Calculated properties

At the r2SCAN meta-GGA level, BaSrNi2P2 (P-3m1) shows a reflectance (450 nm) of 25 %, a reflectance (550 nm) of 51 %, a reflectance (633 nm) of 52 % and a reflectance (650 nm) of 51 %.
According to r2SCAN meta-GGA, Ni3Hf4As8 (P-4m2, No. 115) has a reflectance (450 nm) of 52 %, a reflectance (550 nm) of 55 %, a reflectance (633 nm) of 58 % and a reflectance (650 nm) of 58 %.
According to r2SCAN meta-GGA, Al2Au7Ag (I4/mmm, No. 139) has a reflectance (450 nm) of 66 %, a reflectance (550 nm) of 83 %, a reflectance (633 nm) of 87 % and a reflectance (650 nm) of 88 %.
According to r2SCAN meta-GGA, Zn4NiBa2 (I4/mmm, No. 139) has a reflectance (450 nm) of 48 %, a reflectance (550 nm) of 40 %, a reflectance (633 nm) of 42 % and a reflectance (650 nm) of 42 %.
At the r2SCAN meta-GGA level, V6Ta7 (R-3m, No. 166) shows a reflectance (450 nm) of 61 %, a reflectance (550 nm) of 61 %, a reflectance (633 nm) of 60 % and a reflectance (650 nm) of 61 %.
At the r2SCAN meta-GGA level, Rh5Th2Ge2 (P4/mmm, No. 123) shows a reflectance (450 nm) of 45 %, a reflectance (550 nm) of 55 %, a reflectance (633 nm) of 59 % and a reflectance (650 nm) of 58 %.
At the r2SCAN meta-GGA level, Y3AuGa12 (P4/mmm) shows a reflectance (450 nm) of 71 %, a reflectance (550 nm) of 73 %, a reflectance (633 nm) of 70 % and a reflectance (650 nm) of 70 %.
According to r2SCAN meta-GGA, InMgSr (C2/m, No. 12) has a reflectance (450 nm) of 60 %, a reflectance (550 nm) of 58 %, a reflectance (633 nm) of 61 % and a reflectance (650 nm) of 61 %.